Calculated properties

The reaction GaCl3 → GaCl2* + Cl* on a-Al2O3 (7.2 OH/nm²) (supercell area of 1.11 nm²) was studied in rev-vdW-DF2//r²SCAN+rVV10 (remark: r2SCAN+rVV10 missed its lab check on barriers; a higher saddle may lie on the way; one patch of a glass that a learned potential made; other bonds change too; the slab has a lower form), where its transition-state energy relative to the separated reactants equals -1.47 eV.
An In atom (neighbours O at 2.13, 2.14, 2.15, 2.18, 2.25 and 2.33 Å; nearest metal In at 3.22 Å; 5.32 Å from the defect) at an O vacancy (charge +1; the missing O was bonded to 1 Ga and 2 Zn; nearest metals Ga at 1.8 Å, Zn at 2.0 Å, Zn at 2.8 Å, Zn at 3.0 Å and Zn at 3.3 Å) in amorphous In-Ga-Zn oxide (In:Ga:Zn = 2:1:1) was studied in LAK on r²SCAN geometries (remark: not checked against measurements; a learned potential made the glass; the isotropic part lacks core polarization; this form is never the stable one in HSE06), where its A_iso(¹¹⁵In) equals 72.2 MHz, its ¹¹⁵In A-tensor principal value (smallest by absolute value) equals 67.4 MHz, its principal hyperfine parameter A_ii of ¹¹⁵In (second largest in magnitude) equals 68.0 MHz and its A_max(¹¹⁵In) (hyperfine principal value of largest magnitude) equals 81.0 MHz.
Within r²SCAN, an H interstitial near the Al2SiO5/GaN(0001) interface (5.1 Å into the GaN from interface 2, the N face, (000-1), of GaN against Al2SiO5, bonded to 1 Ga + 1 N at charge +1, bonded to 3 Ga at charge -1, Fermi level at the VBM of GaN, against H2 molecules) (remark: one site in one model; not checked against measurements) is found to have an E_f (q = +1) of -0.06 eV, an E_f (q = 0) of 2.91 eV and an E_f (q = -1) of 4.28 eV.
Within LAK on r²SCAN geometries, an H atom (neighbours Ga at 1.70 Å (which has 4 O), Zn at 1.81 Å (3 O); nearest O at 2.53 and 2.58 Å) at an O vacancy holding one H (charge 0; as H on metal; the missing O was bonded to 2 Ga and 1 Zn; nearest metals Ga at 1.8 Å, Ga at 2.0 Å, Zn at 2.1 Å, Ga at 2.9 Å and Ga at 3.6 Å) in amorphous In-Ga-Zn oxide (In:Ga:Zn = 1:4:1) (remark: a learned potential made the glass; it may ionize in a larger cell; this form is never the stable one in HSE06) is found to have an atomic s spin population ρ_s in the PAW sphere of 0.028 electrons.
Within HSE06-D3(BJ) on r²SCAN+rVV10 geometries, monolayer GaSe-type AlS on a polar monolayer of CuInP2S6 (√3×√3 on 1×1 cells, rotated by 30°, the polar layer strained to fit, the polar layer's dipole towards GaSe-type AlS, which lies on its side with the Cu) (remark: not checked against measurements) is found to have an electrostatic potential step ΔV (upper minus lower vacuum) of 0.581 V.
Within ωB97M-V//ωB97X-D3(BJ), the gas-phase dissociation MoO2(NEtMe)⁺ → MoO2⁺ + NEtMe (remark: not checked against measurements) is found to have a D(0 K) of 4.42 eV.
Cu at the Σ3(111)[1-10] coherent twin boundary in fcc Ir (substitutional at Ir site, 5.21 solute atoms/nm²) was studied in PBEsol + Landauer transport (remark: the same calculation in r2SCAN missed its lab check on pure metals' clean boundaries; may not be converged), where its change in specific resistance relative to the clean grain boundary equals 0.388 fΩ m², its RA product equals 0.485 fΩ m², its average probability of electron reflection equals 48.1 % and its Landauer conductance per unit area equals 0.9934 ×10¹⁵ S/m².
interstitial H in a non-crystalline In-Ga-Zn mixed oxide (In:Ga:Zn = 1:1:2 by moles of metal) (sample #5 (162 atoms), Fermi level at the CBM, relative to ½H2) was studied in r²SCAN (remark: a learned potential made the glass; not checked against measurements), where its formation energy E^f[X^q] of the lowest-energy site, q = +1 equals -1.21 eV and its minimum E_form over sites (q = -1, non-hydride structures omitted at q = -1) equals 0.98 eV.
an O vacancy near the amorphous-Al2O3/bixbyite-In2O3(001) interface (7.3 Å into the bixbyite In2O3 from interface 1, at a site bonded to 4 In, Fermi level at the VBM of bixbyite In2O3, against O2 molecules) was studied in r²SCAN (remark: one site in one model; not converged with the cell's size; not checked against measurements), where its E_f (q = +2) equals 0.37 eV.
a free-standing (001) film of 6 cation layers cut from tetragonal (P42/nmc) Hf0.5Zr0.5O2 (indexed on a 3.6 × 3.6 × 5.2 Å cell, Hf and Zr in alternate planes, at -3% biaxial strain, bare) was studied in r²SCAN on r²SCAN+rVV10 geometries (remark: not checked against measurements), where its specific surface energy (mean of both faces, relative to the equally strained crystal) equals 1.33 J m⁻², its energy difference ΔE relative to the undeformed monoclinic (P21/c) bulk crystal equals 580.6 meV per cation, its parent-crystal energy at the film's strain, referenced to the bulk monoclinic P21/c phase at zero strain equals 247.9 meV per cation and its absolute difference in E_vac between the top and bottom surfaces equals 0.00 eV.
the surface step SiHCl3(ads) → SiHCl2(ads) + Cl(ads) on CsCl-structured RuSi(110) with mixed Ru/Si termination was studied in harmonic transition-state theory on RPBE//rev-vdW-DF2 (remark: it probably has a faster way to split; DFT didn't follow the whole path; the reactant is unbound in this method, so this means little), where its lg(k_fwd/s⁻¹) at 200 °C equals 2.1, its lg(k_fwd/s⁻¹) at 300 °C equals 3.9 and its lg(k_fwd/s⁻¹) at 400 °C equals 5.1.
body-centered cubic vanadium (after r2SCAN structural relaxation) was studied in r²SCAN, where its v_F (Fermi-surface average) equals 4.84 ×10⁵ m/s.
The band of the Mo-O stretch of O bonded to Mo and Si (mixed with the skeletal bend at Si bonded to O and three Si; one mode per cell) at the reacting site after the step MoO2Cl2 → MoO2Cl* + Cl* on p(2×2) buckled-dimer reconstruction of clean Si(100) (simulation cell of 1.2 nm²) was studied in rev-vdW-DF2 (remark: the product may have lower forms), where its harmonic frequency equals 585 1/cm.
the reaction HCOOH* → CHOH* + O* on Ru(0001) precovered with 5.9 CO per nm² (1.02 nm² cell) was studied in optB88-vdW//rev-vdW-DF2 (remark: the same calculation in rev-vdW-DF2 missed its lab check on clean surfaces' barriers; any barrier to entering the layer is left out), where its TS energy vs. gas-phase reactant equals -0.03 eV.
F_O at the 180° domain wall parallel to (100) in the tetragonal phase of PbTiO3 (a, b lattice-matched to SrTiO3, defect charge +1 e, position (0.5, 0.5, 0) in fractions of the non-polar parent unit cell, 1 defect/65 Å² of domain wall) was studied in LDA on r²SCAN+rVV10 geometries (remark: not checked against measurements; uncorrected for its images' field, which can attract the wall), where its binding energy between defect and domain wall, E_b > 0 for attraction equals 0.156 eV and its magnitude of the defect energy difference between the two domains equals 0.000 eV.
An O atom (neighbours Ga at 1.85 Å (which has 4 O), Ga at 1.88 Å (4 O), Ga at 1.92 Å (4 O); 3.63 Å from the defect) at an O vacancy holding one H (charge 0; as H on metal; the missing O was bonded to 3 Ga; nearest metals Ga at 1.7 Å, Ga at 1.9 Å, Ga at 2.1 Å, Ga at 2.8 Å and Ga at 3.1 Å) in amorphous Ga2O3 was studied in HSE06 on r²SCAN geometries (remark: not checked against measurements; a learned potential made the glass; this form is never the stable one in HSE06), where its isotropic ¹⁷O hyperfine constant a_iso equals -117 MHz, its principal value of A(¹⁷O) with the smallest magnitude equals -106 MHz, its ¹⁷O hyperfine coupling A_yy (intermediate-magnitude principal value) equals -106 MHz and its largest-magnitude ¹⁷O A-tensor principal component equals -138 MHz.
Within HSE, a Si atom (bonded to 1 O at 1.64 Å and 3 Si at 2.31 to 2.33 Å; 2.2 Å into the Si from the interface) in a stack of SiO2/Si(001) interface (remark: one small model of the interface) is found to have a Si IAO charge (ground state) of 0.52 e.
an isolated pair of neutral Rb and Hf atoms (lowest electronic state found, spin-unrestricted) was studied in scalar-relativistic r²SCAN, where its S² expectation value at an internuclear distance of 0.8 Å equals 0.76, its S² expectation value at an internuclear distance of 0.9 Å equals 0.76, its S² expectation value at an internuclear distance of 1 Å equals 0.75, its S² expectation value at an internuclear distance of 1.1 Å equals 0.75, its S² expectation value at an internuclear distance of 1.2 Å equals 0.75 and its S² expectation value at an internuclear distance of 1.3 Å equals 3.76.
Within scalar-relativistic LDA, an isolated system of one neutral rhodium atom and one neutral lanthanum atom (lowest state found, head-on (180° c.m. scattering), c.m. energies) (remark: not checked against measurements) is found to have a distance of closest approach at 1 eV of 1.635 Å, a distance of closest approach at 3 eV of 1.603 Å, a distance of closest approach at 10 eV of 1.520 Å, a distance of closest approach at 30 eV of 1.382 Å, a distance of closest approach at 100 eV of 1.174 Å and a distance of closest approach at 300 eV of 0.962 Å.
Within r²SCAN, La-doped tetragonal (P42/nmc) HfO2 with La on 6.25% of cation sites and compensating vacancies on 1.56% of O sites (coherent with the (001) plane of the polar phase at -3% biaxial strain, in its own most stable orientation, one SQS supercell (Hf30La2O63)) (remark: not checked against measurements; the tetragonal cell is distorted, and is tetragonal only on average) is found to have a shortest axis of the pseudocubic unit cell of 4.905 Å, an intermediate pseudocubic lattice parameter of 5.123 Å and a pseudocubic long-axis length of 5.226 Å.
Within r²SCAN+rVV10, one Kr atom in vitreous HfO2 (diffusion bottleneck in one simulation cell, ring of 5 Hf + 5 O, center 0.69 Å from the nearest unperturbed host atom, closest contact d(Kr–Hf) = 2.53 Å) (remark: not checked against measurements; a learned potential made the glass; bonds of the glass change; a lower path may be missing) is found to have a permeation energy barrier ΔE_perm (top of the easiest pathway through the glass, with the free gas as zero) of 6.56 eV, a migration barrier from the lowest-energy site to the highest saddle point on the most favorable path through the glass of 5.28 eV and a ΔE_ZPE for the barrier to permeation of 0.03 eV.
the gas-phase dissociation InMeI⁻ → InI⁻ + CH3 was studied in ωB97M-V//ωB97X-D3(BJ) (remark: not checked against measurements), where its D(0 K) equals 2.27 eV.
Within PBE0-D3(BJ)/SMD//B3LYP-D4 with no outer waters, the aqueous-phase reaction [Ni(H2O)6]²⁺ + C2H7NO → [Ni(C2H7NO)(H2O)4]²⁺ + 2 H2O (ligand, in any protonation state: ethanolamine) (remark: the same calculation in ωB97M-V/SMD missed its lab check; the method's mean absolute error on like measurements is 8.8 log units) is found to have a lg K for complex formation at 25 °C of 8.8.
an isolated system of one neutral arsenic atom and one neutral iridium atom (lowest state found, head-on (180° c.m. scattering), c.m. energies) was studied in scalar-relativistic PBE0 (remark: not checked against measurements; lacks spin-orbit coupling, which matters here), where its distance of closest approach at 1 eV equals 1.712 Å, its distance of closest approach at 3 eV equals 1.662 Å, its distance of closest approach at 10 eV equals 1.544 Å, its distance of closest approach at 30 eV equals 1.374 Å, its distance of closest approach at 100 eV equals 1.142 Å and its distance of closest approach at 300 eV equals 0.911 Å.
Within r²SCAN-D4//ωB97X-D3(BJ), gaseous Si(O)H2 (name: dihydridooxosilicon) (remark: not checked against measurements) is found to have a VEA of 0.54 eV, an EA (adiabatic) of 0.98 eV and a first VDE of the corresponding monoanion of 1.69 eV.
an isolated system of one neutral boron atom and one neutral nickel atom (zero of energy at infinitely separated atoms, lowest electronic state obtained) was studied in scalar-relativistic Hartree-Fock (remark: not checked against measurements), where its interatomic potential at 0.1 Å equals 9941.3 eV, its interatomic potential at 0.125 Å equals 6926.1 eV, its interatomic potential at 0.15 Å equals 5041.4 eV, its interatomic potential at 0.2 Å equals 2877.4 eV, its interatomic potential at 0.25 Å equals 1763.3 eV and its interatomic potential at 0.3 Å equals 1148.9 eV.
Within r²SCAN+rVV10//rev-vdW-DF2, SiBr2N(CH3)2 adsorbed on the silicon-terminated (021) face of the C49 polymorph of TiSi2 (a axis shortest, b axis longest) (remark: the same calculation in rev-vdW-DF2 missed its lab check; some starts fell apart, so it may be short-lived) is found to have an E_f vs. CH4(g), NH3(g), SiH4(g), HBr(g) and H2(g) of -1.18 eV.
the B-O bond-breaking step in the etching of borosilicate glass by aqueous HF + H3O⁺ (cluster model B(OH)2-OSi(OH)3) (3 additional explicit water molecules, 1 M preassociated etchant, associative pathway) was studied in PBE0-D3(BJ)/SMD//B3LYP-D4 (remark: this method missed its lab check), where its Gibbs free energy of the reactant complex relative to the separated reactants at 25 °C equals 19.5 kJ mol⁻¹, its ΔG_TS1 referenced to the separate reactants (B–F bond making and H transfer, T = 25 °C) equals 45.9 kJ mol⁻¹, its free-energy difference at 25 °C (first intermediate, an adduct, minus separated reactants) equals 14.9 kJ mol⁻¹, its G(INT2, adduct) − G(separated reactants) at 25 °C equals 4.5 kJ mol⁻¹, its Gibbs free energy at 25 °C of the 3rd activated complex (B-O bond scission plus 2 hydrogen transfers) minus that of the isolated reactants equals 46.6 kJ mol⁻¹ and its Gibbs free energy of the product complex relative to the separated reactants at 25 °C equals 24.3 kJ mol⁻¹.
Within r²SCAN, the Te(O) defect in monoclinic zirconium oxide (3-coordinate O site, mean O–Zr bond length 2.09 Å, spin-only moments 0 μB (charge +2) and 1 μB (charge +1), charge +1 in a higher-lying local minimum) (remark: it has rearranged away from the named sites; one charge is never the lowest (negative U); the host also self-traps holes; such barriers missed their lab check, and real ones can be far lower) is found to have a classical thermal barrier for hole capture from the 1D configuration-coordinate model, starting charge state +1 of 0.37 eV and a hole capture barrier from Marcus theory (initial charge state +1) of 0.25 eV.
Within r²SCAN, the F(O) defect in zircon-type ZrSiO4 (charge +1, atom: O with 1 Si at 1.59 Å and 2 Zr at 2.19 to 2.27 Å, 2.4 Å from the defect) is found to have a QTAIM atomic charge of O in the ground state of -1.50 e and a change in O Bader charge relative to the perfect crystal of -0.02 e.
CH3CHC_ads → CH2CHC_ads + H_ads on aluminum-terminated Al3Ta(110) was studied in rev-vdW-DF2 (remark: not checked against measurements), where its Δ_rE for separately adsorbed species equals 0.62 eV.
One impact of a neutral 75 eV Ar atom on bare Cu(111) (incident along the normal, aimed at a point 0.1 Å from the highest Cu atom, on a line that passes 0.10 Å from Cu at the top and 1.36 Å from Cu 2.1 Å below the top, slab at 0 K, at the moment of the greatest force on the projectile) was studied in r²SCAN molecular dynamics (remark: the pseudopotentials make the closest collision's repulsion too high; one trajectory, not a mean), where its force experienced by the projectile equals 192.1 eV/Å, its distance between the projectile and the nearest Cu atom equals 1.14 Å, its projectile depth coordinate measured from the host's highest atom (positive into the solid) equals -1.03 Å and its instantaneous projectile kinetic energy equals 16.12 eV.